Calculated properties

Formula	Space group	Case	Functional	Remark	Result
exchange reaction Sn(CH3)Cl3(g) + Al(CH3)3(g) → Sn(CH3)2Cl2(g) + Al(CH3)2Cl(g)	-	-	PW6B95-D3(BJ)//ωB97X-D3(BJ)	not checked against measurements	enthalpic barrier at 298 K from infinitely separated reactants along the singlet reaction path -6.3 kJ mol⁻¹
the gas-phase protolysis Rh(EtCp)(CO)2 + PH3 → Rh(PH2)(CO)2 + EtCpH	-	EtCpH: 1-ethylcyclopentadiene	PW6B95-D3(BJ)//ωB97X-D3(BJ)	the same calculation in ωB97M-V missed its lab check on activation energies; the saddle lies below the separated products	enthalpic barrier at 298 K from infinitely separated reactants along the singlet reaction path 90.3 kJ mol⁻¹
second intermediate in the aqueous cleavage of the Si-N bond of Si(NHSiH3)(OH)2-NHSiH3 (a cluster model of silicon nitride) by OH⁻ with N(CH3)4⁺	-	3 further explicit waters, etchant at 1 mol/L, its parts already together, associative path; at this point: adduct	ωB97M-V/SMD//B3LYP-D4	-	Si(central)–N(leaving) Wiberg index 0.32; IAO net charge q(Si) of the central atom 1.80 e; IAO charge on the leaving N -0.94 e
gaseous PF5	-	name: phosphorus pentafluoride	binary-encounter-Bethe (BEB) theory on G0W0 levels//ωB97X-D3(BJ)	not checked against measurements	Maxwellian-averaged ionization rate coefficient at an electron temperature of 2 eV 8.8e-18 m³/s; Maxwellian-averaged ionization rate coefficient at an electron temperature of 3 eV 2e-16 m³/s; Maxwellian-averaged ionization rate coefficient at an electron temperature of 5 eV 2.8e-15 m³/s; Maxwellian-averaged ionization rate coefficient at an electron temperature of 10 eV 2.7e-14 m³/s
monoclinic HfO2	P21/c, #14	Ba_Hf-H_i, net magnetization 1 μB (q = 0), 0 μB (q = -1), metastable geometry for q = -1	HISS	one charge is never the lowest (negative U); such values missed their lab check	relaxation energy in charge state 0, from the equilibrium geometry of charge state -1 1.39 eV; Huang–Rhys factor S for relaxation in charge state 0 from the geometry of charge state -1 57; effective mode energy in charge state 0, one-dimensional 0/-1 configuration coordinate 21 meV; relaxation energy in charge state -1, from the equilibrium geometry of charge state 0 1.79 eV; Huang–Rhys factor S for relaxation in charge state -1 from the geometry of charge state 0 71; effective mode energy in charge state -1, one-dimensional 0/-1 configuration coordinate 22 meV
surface step SiH3Cl* → SiH3* + Cl* on the Ni termination of δ-Ni2Si(100) (cell axes b < a < c) covered beforehand with 2.9 CH2CHCH2 per nm²	-	A = 1.05 nm²	rev-vdW-DF2	the barrier may be too high, as the path starts above the reactants' lowest state; the layer rearranges into a higher form than its reference, and a lower one may exist; the barrier may be too low, as DFT didn't follow the whole path	d_TS(Si-Cl), breaking bond 2.97 Å; abs(ν_imag) at the TS, rigid slab 36 cm-1; net adsorbate charge at the transition state from Bader analysis -0.41 e; ZPE(TS) − ZPE(reactant state) 0.01 eV
amorphous InGaZnO4 bearing 6.9 OH groups per square nanometer	-	O atom (in Br2HOSn; bonded to H and Sn, and to Ga of the surface) of the adsorbed product of the step O-SnBr3* + H2O → O-SnBr2(OH)* + HBr (earlier: SnBr4 binds at O-H and loses Br as HBr), adsorption density 0.86 nm⁻²	r²SCAN ΔSCF on r²SCAN+rVV10 geometries	its lab check passed, but had no case like this; one small patch, and a learned potential made the glass; the surface is metastable, as it has a lower form; the product may have lower forms	binding energy E_b of the oxygen 1s level with respect to the vacuum level of the surface without adsorbates (calibrated to one measured line) 537.00 eV; ΔE_B(O 1s) relative to the substrate line 2.45 eV; initial-state O 1s chemical shift referenced to the substrate signal 1.11 eV; ΔBE_final(O 1s) vs. substrate peak 1.34 eV
4H-SiC	-	C_Si-Va_Si, one Si(h) and one Si(k) site, total magnetic moment 0 μB in charge state 0 and 1 μB in charge state -1, metastable configuration for charge -1	HISS	the spin is unsure; may be a broken-symmetry spin state; such values missed their lab check	0 K emission peak width (FWHM) for capture of a CBM electron by the 0 charge state 0.33 eV; free-to-bound emission linewidth at 0 K (hole capture in charge state -1) 0.42 eV
wurtzite GaN	P63mc, #186	B_Ga-Mg_Ga, charge 0, C1 symmetry, local vibrational mode: the 5th highest of 9, mostly of atoms other than the defect's B, in a phonon gap	DFT-r2SCAN	-	mode kinetic energy fraction on N at 1.49 Å from the defect's B 0.40; mode kinetic energy fraction on N at 1.55 Å from the defect's B 0.36; mode kinetic energy fraction on N at 1.53 Å from the defect's B 0.06
the gas-phase oxidative addition Ru(chd)(CO)2 + PH3 → RuH(PH2)(chd)(CO)2	-	chd: 1,3-cyclohexadiene	transition-state theory with Eckart tunneling on PBE0-D3(BJ)//ωB97X-D3(BJ)	the same calculation in ωB97M-V missed its lab check on rates; overstated, as the saddle lies below the reactants; may be far slower at low pressure; the pair may be trapped as a complex	log₁₀ of the second-order rate constant (cm³ molecule⁻¹ s⁻¹) in the infinite-pressure limit at 100 °C -9.4; log₁₀ of the second-order rate constant (cm³ molecule⁻¹ s⁻¹) in the infinite-pressure limit at 200 °C -9.4; log₁₀ of the second-order rate constant (cm³ molecule⁻¹ s⁻¹) in the infinite-pressure limit at 300 °C -9.6; log₁₀ of the second-order rate constant (cm³ molecule⁻¹ s⁻¹) in the infinite-pressure limit at 400 °C -10.0
diamond (C)	-	B_C-Si_C, charge 0, spin 1/2, about C3v symmetry, nucleus: Si with 3 C at 1.73 Å and 1 B at 1.83 Å, part of the defect, 1.83 Å from the atom with the most spin	DD-PBE0 on HSE06 geometries	-	spin density integrated over the atom's Voronoi cell 0.184 electrons
amorphous In-Zn mixed oxide with a molar In-to-Zn ratio of 1:2	-	O atom (neighbours Zn at 1.97 Å (which has 4 O), Zn at 2.01 Å (4 O), In at 2.15 Å (6 O), Zn at 2.20 Å (4 O); 3.18 Å from the defect) at an O vacancy (charge 0; the missing O was bonded to 2 In and 2 Zn; nearest metals In at 1.7 Å, Zn at 2.1 Å, Zn at 2.4 Å, In at 2.6 Å and Zn at 3.2 Å)	LAK with a full core hole on r²SCAN geometries	such values missed their lab check; a learned potential made the glass; it may ionize in a larger cell	O K-edge absorption onset shift relative to the same atom without the defect -0.05 eV; O K-edge NEXAFS centroid shift referenced to the same atom without the defect -0.03 eV
Ti on the Si site at the (101) twin boundary in MnP-type NiSi	-	solute swapped for a Si atom 1.8 Å from the plane of the boundary, one per 1.01 nm² of boundary area	DFT-r2SCAN	not checked against measurements	ΔE_seg from a substitutional site in bulk NiSi (negative = attractive) -0.46 eV
reaction Si2H6* → 2 SiH3* on Co/Si-terminated CoSi(100) precovered with 1.3 iPr-amd per nm²	-	1.56 nm² cell, iPr-amd: N,N'-diisopropylacetamidinate	harmonic transition-state theory on RPBE//rev-vdW-DF2	the barrier may be too high, as the path starts above the reactants' lowest state	common logarithm of the rate constant of the back reaction in s⁻¹ per site, at 300 °C and unit coverages -3.4; log10(s_r) at 300 °C, with s_r the reactive sticking coefficient without blocking by the layer -8.6
Pt2Al3	P-3m1	interstitial N, having pushed one Pt off its site	DFT-r2SCAN	-	distance from the N defect atom to the nearest Pt site of the perfect lattice 1.35 Å
the reaction Ru(C2H5)Cp(CO)2* → Ru(C2H4)Cp(CO)2* + H* on Ru(0001) precovered with 7.5 CO per nm²	-	1.59 nm² cell	optB88-vdW//rev-vdW-DF2	the same calculation in rev-vdW-DF2 missed its lab check on clean surfaces' barriers	forward activation barrier from the adsorbed reactant 1.09 eV; E_TS relative to the gas-phase reactant -1.20 eV; TS energy shift, covered minus clean surface, gas-referenced 0.68 eV
ZrHfO4	Pc, #7	Al_Hf-F_O, polar orthorhombic phase, Hf and Zr in alternate (001) planes, charge -1, spin 1/2, on the O site with 2 Hf and 1 Zr at a mean 2.11 Å, about C1 symmetry, nucleus: O with 2 Hf at 2.03 to 2.16 Å and 1 Zr at 2.12 Å, 3.51 Å from the atom with the most spin	DFT-HSE06	-	isotropic hyperfine interaction with the oxygen-17 nucleus -21.3 MHz; ¹⁷O dipolar hyperfine coupling T (A∥ = a_iso + 2T) -3.38 MHz; ¹⁷O quadrupolar coupling constant C_Q 1.76 MHz; asymmetry parameter η 0.43; spin density integrated over the atom's Voronoi cell 0.051 electrons; s-projected spin magnetization within the atom's PAW sphere 0.002 electrons
an O vacancy with added 2 H near the interface of monoclinic HfO2(001) on amorphous SiO2	-	0.2 Å into the monoclinic HfO2 from interface 1	HISS	one site in one model; the defect moves or rebonds away from this site; a nearby site is lower; a lower state of another sort isn't counted; includes a wider rearrangement of the stack; not checked against measurements	−ΔE for the capture of 2 free H atoms, with q = +2 before and after capture 3.43 eV
cristobalite-like GeSe2	I-42d	Cd on Ge's site	DD-RSH-CAM	a further charge may be stable	maximum stable charge state 0.00 e; lowest thermodynamically stable charge state -2 e
Ta5N6	P63/mcm, #193	Sb_N	PBEsol on r²SCAN geometries	not checked against measurements	E_sol(Sb) vs. bulk Sb and N2 7.12 eV
α-Al2O3	-	Li_Al, net magnetization 0 μB (q = 0), 1 μB (q = -1)	DD-r²SCAN	-	E(0/−) - E_VBM 1.91 eV; E_CBM - E(0/−) 8.24 eV
2H-AlN	-	Ru_Al, charge +2, spin 1/2, about Cs symmetry, nucleus: Al with 4 N at 1.86 to 1.96 Å, 3.05 Å from the atom with the most spin, mean of 2 alike	r²SCAN on HSE06 geometries	-	²⁷Al quadrupolar coupling constant 8.94 MHz; spin density integrated over the atom's Voronoi cell 0.003 electrons
AlIr	Pm-3m, #221	vacancy-mediated migration of Cr, occupying the Al lattice site, associated with a missing Al atom	DFT-r2SCAN	this method missed its lab check; the ideal crystal is unstable in this method	Q at fixed vacancy concentration 3.56 eV
a Ga vacancy near the interface of pseudomorphic In0.5Ga0.5As on InP(001)	-	5.2 Å into the In0.5Ga0.5As from interface 1, at a site bonded to 4 As	DFT-HSE06	one site in one model; a broken-symmetry spin state	net magnetic moment (spin only) in charge state -1 0.00 μ_B; closest As–As distance across the vacancy at charge -1 3.48 Å; maximum Hirshfeld spin moment on a single atom (As), charge state -1 0.46 μ_B